Calculated properties

monoclinic Mg3Ru2In5 [#6] was studied in r2SCAN meta-GGA, where its crystallographic density Dx equals 6.94 g cm⁻³, its E_hull (compound itself excluded from the hull) equals 112 meV/atom, its crystal binding energy relative to isolated atoms equals 3.05 eV per atom and its electronic density of states at the Fermi level N(EF) equals 0.36 per eV per atom.

Within r2SCAN meta-GGA, the (0001) surface of Ba4CeIr2O12 [R-3m] is found to have a valence band maximum below the vacuum level of 4.28 eV.

Within r2SCAN meta-GGA, hexagonal CuIrO2 [#194] is found to have a magnetic moment per atom of 0.00 μB per atom.

Fe5Ga3 [I4/mmm] was studied in r2SCAN meta-GGA, where its crystallographic density Dx equals 7.99 g cm⁻³, its E_hull (compound itself excluded from the hull) equals 36 meV/atom, its crystal binding energy relative to isolated atoms equals 4.07 eV per atom and its electronic density of states at the Fermi level N(EF) equals 0.39 per eV per atom.

Within r²SCAN+rVV10, trigonal GaGeBi2 [#164] is found to have a volume of 32.0 Å³/atom.

orthorhombic ScClF6 [#63] was studied in r2SCAN meta-GGA, where its crystallographic density Dx equals 2.54 g cm⁻³, its E_hull (compound itself excluded from the hull) equals 33 meV/atom and its crystal binding energy relative to isolated atoms equals 3.76 eV per atom.

monoclinic Nd2AlMoO6 [#14] was studied in r2SCAN meta-GGA (remark: 4f moments left out), where its max. atomic moment equals 1.60 Bohr magnetons, its μ_0M_s equals 0.00 T and its magnetic energy difference ΔE = E_other − EFM (lowest-energy other order) equals -7 meV per magnetic atom.

Within r²SCAN+U, orthorhombic In2MoO5 [#62] is found to have a volume of 12.4 Å³/atom.

ThSn2O4 [I4/mmm] was studied in r²SCAN+rVV10, where its crystallographic density Dx equals 7.74 g cm⁻³ and its crystal binding energy relative to isolated atoms equals 6.11 eV per atom.

MgV2O3 [C2/m] was studied in HSE06 hybrid DFT, where its max. atomic moment equals 2.16 Bohr magnetons, its μ_0M_s equals 0.00 T and its magnetic energy difference ΔE = E_other − EFM (lowest-energy other order) equals -291 meV per magnetic atom.

monoclinic Fe18Al20Ge [#10] was studied in r2SCAN meta-GGA, where its max. atomic moment equals 2.31 Bohr magnetons, its μ_0M_s equals 0.00 T, its spin polarization ratio at the Fermi energy (absolute value) equals 0.00 % and its magnetic energy difference ΔE = E_other − EFM (lowest-energy other order) equals -5 meV per magnetic atom.

Within r2SCAN meta-GGA, NiSi9 [P63/mmc] is found to have an enthalpy of formation of 0.20 eV per atom.

Within r²SCAN+rVV10, orthorhombic GaSnTaO6 [#33] is found to have a calculated energy band gap of 3.87 eV.

monoclinic Zn4SiN4 [#7] was studied in r2SCAN meta-GGA, where its magnetic moment per atom equals 0.00 μB per atom.

Within r²SCAN+rVV10, BiRhRuO6 [P312] is found to have an enthalpy of formation of -1.12 eV per atom.

monoclinic MnCrTh2S6 [#14] was studied in r2SCAN meta-GGA, where its enthalpy of formation equals -1.78 eV per atom.